First-principles data

Within LAK on r2SCAN geometries, an O atom (bonded to 1 Ga and 3 Zn at 1.87 to 2.43 Å) in non-crystalline InGaZnO4 formed by cooling at 270 kelvin per picosecond (defect-free, melt-quenched sample 6) (remark: such values missed their lab check; a learned potential made the glass) is found to have a ¹⁷O quadrupole coupling C_Q (eQV_zz/h) of -3.28 MHz.